compound & case & theory & remark & valence band edge of the top half of the slab, referenced to the vacuum level [eV] & lowest unoccupied state in the upper half of the slab, referenced to the vacuum level [eV] \\
\hline
pristine p(2×2)-reconstructed Si$_{0.5}$Ge$_{0.5}$(100) slab with tilted dimers after Cl adsorption at 6.5 per nm² & 1.23 nm² surface cell & r2SCAN+rVV10 & one random arrangement of the alloy; this method missed its lab check on level shifts & -6.29 & -5.00 \\
initially bare Si(111), with adatoms and rest atoms (2×2), after adsorbing 5.2 F per nm² & 1.53 nm² cell & r2SCAN+rVV10 & a rebuilt layer, which a real surface needn't reach; this method missed its lab check on level shifts & -5.97 & -4.87 \\
AlN(0001), with NH2 on three in four of the top Al atoms and NH3 on the rest, after adsorbing 2.0 HF per nm² & 1.00 nm² cell & HSE06//r2SCAN+rVV10 & the polar slab has an unscreened field & -5.44 & -0.78 \\
initially adsorbate-free monoclinic WO$_{3}$(001) after uptake of 3.7 HBr per nm² & 1.08 nm² surface cell & r2SCAN+rVV10 & - & -7.69 & -6.62 \\
reconstructed hydroxylated tetragonal SrTiO$_{3}$(001), SrO-terminated, with OH bridging two Sr and lattice OH, after adsorbing 5.0 HCl per nm² & 1.21 nm² surface cell & r2SCAN+rVV10 & a rebuilt layer, which a real surface needn't reach & -6.28 & -3.81 \\
initially bare α-Al2O3(1-102), after adsorbing 12.3 HF per nm² & 1.22 nm² cell & HSE06//r2SCAN+rVV10 & a rebuilt layer, which a real surface needn't reach & -8.97 & -1.76 \\
initially bare InP(110), after adsorbing 2.7 Br per nm² & 1.47 nm² cell & HSE06//r2SCAN+rVV10 & a rebuilt layer, which a real surface needn't reach; r2SCAN+rVV10 missed its lab check on level shifts & -6.39 & -4.64 \\
β-Si$_{3}$N$_{4}$(0001) with 6.0 OH and 6.0 NH per nm², after adsorbing 2.7 HCl per nm² & 1.50 nm² surface cell & HSE06//r2SCAN+rVV10 & a rebuilt layer, which a real surface needn't reach; the starting surface has a lower form & -6.46 & -1.10 \\
Ge(111):Cl with one Cl on every top-layer Ge atom, plus 4.8 adsorbed Cl per nm² & 1.25 nm² surface cell & HSE06//r2SCAN+rVV10 & a rebuilt layer, which a real surface needn't reach; r2SCAN+rVV10 missed its lab check on level shifts & -6.66 & -5.48 \\
GaN(10-10) terminated by one NH$_{2}$ per top Ga and one H per top N, after NH$_{2}$→Br substitution of 2.0 per nm² & 0.99 nm² surface cell & r2SCAN+rVV10 & - & -6.05 & -3.32 \\